4H-silicon carbide, B_{C}–H_{i}, 4H polytype, 0 charge state, C site with 4 Si neighbors at 1.89 Å
functional: r²SCAN
remark: such values missed their lab check
initial-state C 1s binding-energy shift from the perfect crystal (mean over 4 atoms 2.7 Å from the defect's centre): 0.05 eV
initial-state C 1s binding-energy shift from the perfect crystal (mean over 2 atoms 3.2 Å from the defect's centre): -0.07 eV
initial-state C 1s binding-energy shift from the perfect crystal (mean over 3 atoms 3.5 Å from the defect's centre): -0.03 eV
initial-state C 1s binding-energy shift from the perfect crystal (one atom 3.6 Å from the defect's centre): -0.02 eV

C (carbon) (space group Fd-3m), C_{i}–H_{i}, defect charge of +1
functional: r²SCAN
remark: such values missed their lab check
initial-state C 1s binding-energy shift from the perfect crystal (one atom 0.5 Å from the defect's centre): -0.99 eV
initial-state C 1s binding-energy shift from the perfect crystal (one atom 1.5 Å from the defect's centre): 1.59 eV
initial-state C 1s binding-energy shift from the perfect crystal (mean over 2 atoms 1.6 Å from the defect's centre): 0.92 eV
initial-state C 1s binding-energy shift from the perfect crystal (mean over 2 atoms 1.9 Å from the defect's centre): 0.88 eV
initial-state C 1s binding-energy shift from the perfect crystal (one atom 2.0 Å from the defect's centre, the lower in value of 2 sorts there): 1.08 eV
initial-state C 1s binding-energy shift from the perfect crystal (one atom 2.0 Å from the defect's centre, the higher in value of 2 sorts there): 1.28 eV